We ran r²SCAN on Mg2InSbO6 in #146 (ε_[0001] = +2%, uniaxial) and found that its onset energy of strong light absorption (abs. coeff. 10/μm) is 4.077 eV, its R at 589 nm is 10.43 %, its index of refraction at 589 nm is 1.954, its extinction coefficient κ (λ = 589 nm) is 0.000, its index of refraction at 193 nm is 2.024 and its extinction coefficient κ (λ = 193 nm) is 0.564.
We ran r²SCAN on chalcopyrite CuBSe2 in #122 (-4.5% (001) biaxial strain, out-of-plane dimension fixed) and found that its onset energy of strong light absorption (abs. coeff. 10/μm) is 2.945 eV, its R at 589 nm is 29.20 %, its index of refraction at 589 nm is 3.351, its extinction coefficient κ (λ = 589 nm) is 0.001, its index of refraction at 193 nm is 2.510 and its extinction coefficient κ (λ = 193 nm) is 1.207.
We ran HSE06 on Cs2MgCdAg2S4 in #21 and found that its onset energy of strong light absorption (abs. coeff. 10/μm) is 4.173 eV, its R at 589 nm is 12.93 %, its index of refraction at 589 nm is 2.123, its extinction coefficient κ (λ = 589 nm) is 0.000, its index of refraction at 193 nm is 2.000 and its extinction coefficient κ (λ = 193 nm) is 1.340.
When Cs3InF6 in I4/mmm is calculated with DD-RSH-CAM, the onset energy of strong light absorption (abs. coeff. 10/μm) is 11.46 eV, the R at 589 nm is 2.577 %, the index of refraction at 589 nm is 1.382, the extinction coefficient κ (λ = 589 nm) is 0.000, the index of refraction at 193 nm is 1.426 and the extinction coefficient κ (λ = 193 nm) is 0.000.
When Mg3Nb2O8 in #12 (ε_[100] = -1%, uniaxial) is calculated with PBEsol, the onset energy of strong light absorption (abs. coeff. 10/μm) is 4.856 eV, the R at 589 nm is 13.06 %, the index of refraction at 589 nm is 2.132, the extinction coefficient κ (λ = 589 nm) is 0.000, the index of refraction at 193 nm is 2.280 and the extinction coefficient κ (λ = 193 nm) is 1.006.
When Na3CrH6 in #12 is calculated with r²SCAN, the onset energy of strong light absorption (abs. coeff. 10/μm) is 4.286 eV, the R at 589 nm is 9.732 %, the index of refraction at 589 nm is 1.907, the extinction coefficient κ (λ = 589 nm) is 0.000, the index of refraction at 193 nm is 1.689 and the extinction coefficient κ (λ = 193 nm) is 0.955.
When W2AlInS8 in #8 is calculated with r²SCAN, the onset energy of strong light absorption (abs. coeff. 10/μm) is 1.193 eV, the R at 589 nm is 41.17 %, the index of refraction at 589 nm is 3.299, the extinction coefficient κ (λ = 589 nm) is 1.988, the index of refraction at 193 nm is 2.240 and the extinction coefficient κ (λ = 193 nm) is 1.661.
We ran mBEEF on K2Al2Se3S in #6 and found that its onset energy of strong light absorption (abs. coeff. 10/μm) is 4.547 eV, its R at 589 nm is 11.07 %, its index of refraction at 589 nm is 1.998, its extinction coefficient κ (λ = 589 nm) is 0.000, its index of refraction at 193 nm is 2.671 and its extinction coefficient κ (λ = 193 nm) is 1.207.